First-principles data

formula; space group; case; method; remark; result
the transition state of the gas-phase ligand exchange Pt(CH3)2(cod) + SiH2I2 → Pt(CH3)(cod)I + SiH2ICH3; -; "singlet path, step 1 of 2; cod: 1,5-cyclooctadiene"; ωB97X-D3(BJ); -; "imaginary-mode wavenumber (magnitude) 23 cm^-1; platinum–silicon interatomic distance for the additional bond joining the reactants 2.39 angstrom; Pt-Si Mayer bond order (extra bond between the reactants) 0.84; Hirshfeld charge of the first reactant fragment 0.53 e"
isolated slab with 6 metal-atom layers built from bulk antipolar Pbca HfO2 in the (010) orientation; -; indices based on a 10.0 × 5.2 × 5.0 Å unit cell, F substituted for 2 O per 50 Å² on each face, 2 F per O removed; r2SCAN+rVV10; not checked against measurements; "in-plane surface stress τ in the direction of the 5.04 Å cell vector (positive in tension) -0.24 N/m; surface stress component perpendicular to the 5.04 Å axis (positive in tension) -0.16 N/m; absolute shear surface stress along the 5.04 Å lattice vector 0.00 N/m"
hexagonal La2O3; P-3m1; N on O's site next to Si on La's site, charge +1, spin 1/2, on the O site with 6 La at a mean 2.73 Å, about Cs symmetry, nucleus: O with 4 La at 2.33 to 2.41 Å, 3.0 Å from the atom with the most spin, mean of 2 alike; DFT-HSE06; this charge is never the stable one; "¹⁷O A-tensor eigenvalue of smallest magnitude 0.55 MHz; ¹⁷O HFC principal value Aii (second largest in magnitude) 0.87 MHz; ¹⁷O principal hyperfine coupling constant (largest in magnitude) -1.92 MHz; core-polarisation term of the isotropic ¹⁷O HFCC 0.44 MHz"
CaMgSi2O6 with an amorphous structure; -; reaction Ca-O + H2 → Ca-H + H-O of one molecule with one Ca-O bond, one representative bond (d = 2.36 Å), attacked Ca with 6 O neighbours, leaving O with 1 Si, 1 Mg and 1 Ca neighbours at 104° and 129° to the bond; rev-vdW-DF2 on r2SCAN+rVV10 geometries; "the same calculation in r2SCAN+rVV10 missed its lab check on reaction energies; a learned potential made the glass; other bonds change too; the search is unsure in glasses with a metal; the attacked bond doesn't fully break"; ΔrE relative to the infinitely separated molecule and glass, negative if exoergic 2.29 eV
S on O's site near the interface of amorphous HfO2 on monolayer MoS2; -; 5.5 Å into the amorphous HfO2 from interface 2, at a site bonded to 3 Hf; HSE06+D3(BJ); "one site in one model; a metastable level; not converged with the cell's size; its depth differs with its charge; this method missed its lab check"; "+4/+3 transition energy above the valence-band top of single-layer MoS2 1.93 eV; thermodynamic (+4/+3) charge-state transition level below the CB minimum of single-layer MoS2 0.19 eV; (+4/+3) charge transition level above the VBM of amorphous HfO2 2.80 eV; E_CBM(a-HfO2) − ε(+4/+3) 2.75 eV; +3/+2 transition energy above the valence-band top of single-layer MoS2 0.74 eV; thermodynamic (+3/+2) charge-state transition level below the CB minimum of single-layer MoS2 1.38 eV"
bare ruthenium (0001) substrate; -; "band of the antisymmetric C-H stretch of CH3 bonded to N (the 3rd highest in wavenumber of 3 such; one mode per cell) at the reacting site after the step Ta(NMe2)5 → Ta(NMe2)4* + NMe2*, computational cell 1.0 nm² in area"; DFT-PBEsol; "another conformer than in r2SCAN+rVV10; the product may have lower forms"; average length of the bonds undergoing the stretching vibration 1.115 angstrom
CO2 on a Ge(100)-(2×1) slab whose dimer atoms each carry one H; -; molecularly adsorbed at 0.78 per nm²; r2SCAN+rVV10; not checked against measurements; Ead (negative values indicate attraction to the surface) -0.20 eV
Si(110) with adsorbed H covering the rest of the surface; -; band of the symmetric Ge-H stretch of GeH3 bonded to Ge (one mode per cell) at the reacting site after the step GeH4(g) → GeH3* + H* (at two bonded surface atoms (bare Ge and bare Ge)), computational cell 1.3 nm² in area; DFT-PBEsol; the product may have lower forms; ν̃_harm 2052 cm^-1